In₄GaP₄Sb(100) slab (space group Imm2), 6.3 Å film / r2SCAN meta-GGA / surface energy σ: 0.7 J m⁻²
Rh4Zn3Sb (space group I4/mmm), (100) surface, 6.5 Å film / PET-OMAD-S (machine-learned potential) / surface energy σ: 1.5 J m⁻²
NbAu₂(001) slab (space group I4/mmm), 6.0 Å film / PET-OMat-S (machine-learned potential) / surface energy σ: 1.0 J m⁻²
Mg₅NiZn₄(110) slab (space group P4/mmm), 4.5 Å film / DFT (PBEsol) (remark: doubtful: the cells may differ in a second way, such as a distortion that only some of them made, so their differences needn't come from the stated change) / surface energy σ: 0.9 J m⁻²